Calculated properties

Task: estimate the HSE06 on r2SCAN geometries result for shear displacement of 1/2[1$\bar{1}$0] across the (111) slip plane in C (Fd$\bar{3}$m) (on the shuffle plane, electron density n$_{e}$ = 2×10²⁰ /cm³ (free carriers)) (remark: not checked against measurements).
Answer: γ$_{us}$ (normal and lateral relaxation) 9521 mJ/m²

Task: estimate the r²SCAN result for shear displacement of 1/2[1$\bar{1}$0] across the (111) slip plane in InSb (F$\bar{4}$3m) (shuffle plane, 2% in-plane biaxial compression) (remark: not checked against measurements).
Answer: unstable stacking fault energy γ$_{usf}$ with relaxation only normal to the slip plane 695 mJ/m², fractional slip displacement at the energy maximum, relaxed only along the plane normal 0.5 and ideal shear strength (atoms relaxed only normal to the slip plane) 5.26 GPa